| Formula | Space group | Functional | Atomic volume [Å3/atom] |
|---|---|---|---|
| ZrNbTaAu2 | Cmcm | PET-MAD-S 1.6 (machine-learned potential) | 18 |
| Y5Sc3As8 | R-3m | PET-OMAD-S (machine-learned potential) | 22 |
| La4SbSeS2 | Pmmm | r2SCAN | 29 |
| Au8Ag2InSn | C2/m | r2SCAN | 18 |
| Si2GeSn | P2/m | rSCAN | 24 |
| Ta2Nb2CN | P3m1 | PBEsol | 14 |
| Zr4Au4Al3Ga | P-43m | HSE06 | 21 |
| NbW | P4/nmm | PBEsol | 16 |
| Cu4Mg2SiGeSe3S5 | Cm | HSE06 | 20 |
| Zn5SeTe4 | I-4m2 | PBEsol | 27 |
| In3Al2As3Sb2 | Imm2 | HSE06 | 29 |
| Ca2Cr3O8 | C2/m | PBEsol | 11 |